ordered Ta0.5Nb0.5N (P-6m2, No. 187) by PBEsol => formation enthalpy -1.3 eV atom⁻¹
Ta5Nb3C2N2 (Pm) by PBEsol => formation enthalpy -0.8 eV atom⁻¹